crystal & space group & case & theory & remark & result \\
\hline
Sc$_2$InAl$_3$N$_6$ & Pmm2, no. 25 & phosphorus replacing nitrogen (next to 4 Al and 2 In), on 1 of 24 sublattice sites & DFT-HSE06 & - & calculated widest gap near the Fermi level 2.078 eV; calculated gap between filled and empty levels 2.078 eV \\
Sc$_3$Zr$_3$FeBi$_2$ & P$\bar{6}$2m, no. 189 & tungsten replacing zirconium, 16.7% W doping & DFT-r2SCAN & doubtful: the cells may differ in a second way, such as a distortion that only some of them made, so their differences needn't come from the stated change & mean distance from the doped site to its 2 nearest neighbours 2.339 Å \\
Ba$_2$Cu$_2$Cd$_2$S$_5$ & C2/m, no. 12 & (100) surface, 19.9-Å-thick slab & r²SCAN+SOC & doubtful: it includes the strain energy of another functional's geometry & surface energy 0.54 J/m² \\
ZrTaSe$_4$ & P$\bar{3}$m1, no. 164 & bromine replacing selenium (next to 3 Ta), on 1 of 16 sublattice sites & HSE06+D3(BJ) & - & substitution energy -0.48 eV \\
MgZn$_5$SSe$_5$ & Cm, no. 8 & neutral zinc vacancy (site 1 of 5), 36 atoms per supercell & DFT-r2SCAN & doubtful: the moment doesn't fit the electron count, so bands are partly filled on this k-mesh & net spin moment of the cell 1.063 μB; largest spin moment on one atom 0.160 μB \\
La$_3$Al$_2$ & P4/mbm, no. 127 & - & DFT-PBEsol & - & formation energy -0.23 eV per atom \\
Au$_2$Cu & I4/mmm, no. 139 & gallium replacing gold, on 1 of 18 sublattice sites & r²SCAN+SOC & doubtful: it includes the strain energy of another functional's geometry & substitution energy -0.09 eV \\
CeRuAsO & P4/nmm, no. 129 & - & PET-OMat-S (machine-learned potential) & - & volume 17.0 Å³ per atom \\
ScOBr & - & neutral Br vacancy in a sheet, 24-atom cell & DFT (LDA) & - & net spin moment of the cell 1 μB; largest spin moment on one atom 0.427 μB \\
Cd$_3$HgSeTe$_3$ & Cm, no. 8 & (010) surface, 9.1-Å-thick slab & HISS & - & ionization energy 6.05 eV \\
La$_3$ZnN & R$\bar{3}$c, no. 167 & (11$\bar{2}$0) surface, 14.1-Å-thick slab & r²SCAN+D3(BJ) & - & work function 2.18 eV \\
Ca$_2$Cu$_4$Si$_3$P & P4mm, no. 99 & carbon replacing phosphorus, on 1 of 4 sublattice sites & DFT-HSE06 & - & substitution energy 3.38 eV \\
IrCo$_5$Ni & I4mm, no. 107 & - & BEEF-vdW & - & magnetic moment 1.25 μB per atom \\
CsRb3Li2Sb2 & Pm & - & DFT-r2SCAN & - & onset of strong absorption (10 per μm) 2.094 eV; reflectance at 589 nm 30.62 %; refractive index at 589 nm 3.402; extinction coefficient at 589 nm 0.487; refractive index at 193 nm 1.072; extinction coefficient at 193 nm 0.977 \\
TiRu$_2$IrCo$_4$ & C2/m, no. 12 & zinc replacing cobalt (site 1 of 3), on 1 of 16 sublattice sites & DFT-HSE06 & doubtful: it includes the strain energy of another functional's geometry & substitution energy -14.05 eV \\
D019 Ti3In & P63/mmc & - & DFT-PBEsol & - & density of states within about 0.4 eV of the Fermi level 1.243 states/eV per atom \\
Sc$_3$SiSe$_2$ & C2/c, no. 15 & neutral hydrogen interstitial defect, 36 atoms per supercell & r²SCAN+D3(BJ)-ATM & - & density of states within about 0.4 eV of the Fermi level 0.323 states/eV per atom \\
V$_2$Co$_3$NiSi$_6$ & R3m, no. 160 & neutral silicon vacancy (site 3 of 6), 36 atoms per supercell & DFT-PBEsol & - & density of states within about 0.4 eV of the Fermi level 0.496 states/eV per atom \\
TiNb$_4$WC$_4$ & P$\bar{1}$, no. 2 & magnesium replacing titanium, on 1 of 4 sublattice sites & DFT-PBEsol & - & substitution energy 3.04 eV \\
Sn4GeSi9 & Cm & neutral Si vacancy (site 8 of 9), 42-atom cell, from the pure elements & PET-OMAD-S (machine-learned potential) & doubtful: a label or description may not fit the structure that was computed & formation energy 1.20 eV \\
Ra$_2$PbTeO$_6$ & Fm$\bar{3}$m, no. 225 & (110) surface, 12.3-Å-thick slab & DFT-PBEsol & doubtful: the cell isn't fully relaxed & ionization energy 5.14 eV \\
Co$_3$Ni$_5$ & Pmm2, no. 25 & neutral cobalt vacancy (site 3 of 3), 32-atom simulation cell, Co-rich chemical potentials & optPBE-vdW & doubtful: it includes the strain energy of another functional's geometry & formation energy 1.37 eV \\
HfOsAs & P$\bar{6}$2m, no. 189 & - & MS-B86bl & - & density of states within about 0.2 eV of the Fermi level 0.543 states/eV per atom \\
Hf$_5$Zr$_2$C$_3$N$_4$ & Cm, no. 8 & selenium replacing nitrogen (site 3 of 4), on 1 of 12 sublattice sites & TM & - & density of states within about 0.4 eV of the Fermi level 0.255 states/eV per atom \\